adsorbate-free Si(001)-(2×1), reaction C2H4(g) → C2H4* (addition to dangling bonds; one C atom bonds to each site) at the two atoms of one dimer (bare Si and bare Si), 2.36 nm² cell; RPBE//r²SCAN+rVV10 (remark: r2SCAN+rVV10 missed its lab check on barriers); Ea from the adsorbed state: 0.04 eV; apparent barrier referenced to separated reactants: -0.16 eV; reverse activation barrier Ea(rev): 1.42 eV
α-cristobalite SiO₂(101) surface with a single-silanol density of 4.9 nm⁻², reaction O-Si(nPr)Cl2* + H2O → O-Si(nPr)Cl(OH)* + HCl (co-reactant's ligand exchange; following O-H* + Si(nPr)Cl3 → O-Si(nPr)Cl2* + HCl; the grafted Si is bonded to one O of the surface), 1.63 nm² cell; r²SCAN+rVV10 (remark: this method missed its lab check on barriers); Ea from the adsorbed state: 0.65 eV; apparent barrier referenced to separated reactants: 0.04 eV; Eb,rev referenced to the adsorbed products: 0.85 eV; ΔE‡_overall, largest rise from any state to a subsequent one, desorption step included: 0.65 eV
Si0.5Ge0.5(100)-(2×1), with one Cl on each dimer atom, reaction B2H6 → B2H5* + H*, 1.22 nm² cell; ωB97M-V//r²SCAN+rVV10 (remark: r2SCAN+rVV10 missed its lab check on barriers; a lower path may exist; one random arrangement of the alloy); activation barrier relative to the adsorbed state: 2.21 eV; transition-state energy referenced to the reactants at infinite separation: 2.00 eV
otherwise clean Ge(001)-2×1, strained by −3.0% in its plane, reaction H* + H* → H2(g) (recombinative desorption) at the two atoms of one dimer (Ge-H and Ge-H), 2.41 nm² cell; rev-vdW-DF2//r²SCAN+rVV10 (remark: r2SCAN+rVV10 missed its lab check on barriers; a higher saddle may lie on the way; other bonds change too; the surface rearranged as it relaxed); energy barrier: 1.69 eV; Eb,rev referenced to the adsorbed products: 0.98 eV
a-Si₃N₄ with 4.3 NH₂/nm² and 4.3 NH/nm², reaction Mo(cht)(CO)3 → Mo(cht)(CO)2* + CO (Mo(cht)(CO)3 = tricarbonyl(cycloheptatriene)molybdenum), 1.16 nm² cell; r²SCAN+rVV10 (remark: this method missed its lab check on barriers; its edge-sharing tetrahedra may be unusually reactive; one patch of a glass that a learned potential made; the slab has a lower form); activation barrier relative to the adsorbed state: 1.49 eV; transition-state energy referenced to the reactants at infinite separation: 0.57 eV
bare monoclinic HfO2(-111), ligand transfer O* + CCl4 → O-CCl3* + Cl*, which hands Cl to a top Hf atom (originally bonded to 6 O), 1.31 nm² cell; HSE06-D3(BJ)//r²SCAN+rVV10 (remark: not checked against measurements; a lower path may exist; the ligand ends on another atom; the saddle may be that of another motion); Ea from the adsorbed state: 1.70 eV; energy of the TS referenced to the separated reactants: 0.82 eV; barrier height for the reverse reaction: 4.17 eV; overall energy barrier (largest energy rise from any state to any later state): 1.72 eV